Computed values

When the (11-20) surface of SiWN2 (P3m1) (4.3 Å film) is calculated with PBE (remark: doubtful: the gap is so narrow that the bands may be crossed or inverted), the theoretical lowest direct bandgap is 0.104 eV.

We ran HSE06@PBE on the (100) surface of HfO2 (P42/nmc) (5.3 Å film) and found that its theoretical lowest direct bandgap is 4.115 eV. Measurements on bulk HfO2 (phase not stated) find a smallest direct gap of 5.9 eV.